With HSE06-D3(BJ)//r²SCAN+rVV10 with a CCSD(T) cluster correction, we obtain for the etch step (*O)3Si(OH) + H2O(g) + H2O(g) → (*O)2Si(OH)2 + *OH + H2O(g) (H2O breaking the Si-O back bond, with a second H2O as the proton's relay) on amorphous SiO2 surface bearing 4.1 OH per square nanometer (Si site with initial Si-O bond lengths of 1.60, 1.63, 1.64 and 1.64 Å, cleavage of the 1.64 Å bond, 1.45 nm² surface cell) (remark: not checked against measurements; one patch of a glass that a learned potential made; one site of one small amorphous model; the surface is metastable, as it has a lower form) a total binding energy of the two coadsorbed reactants relative to the free molecules and surface (negative if bound) of -1.29 eV, an overall reaction energy (isolated reactants to isolated products) of -0.42 eV and a ΔE (separated reactants → adsorbed products) of -0.77 eV.